First-principles data

Calculations on Sr2BiSbO6 [R-3] with r²SCAN yield a mean atomic volume of 15 Å³ per atom. With LDA, we obtain for 1T-WS2 a D(E) averaged from about 0.2 eV below to about 0.2 eV above E_F of 0.415 states/eV per atom and an average electron speed at the Fermi level of 4.344 10⁵ m/s.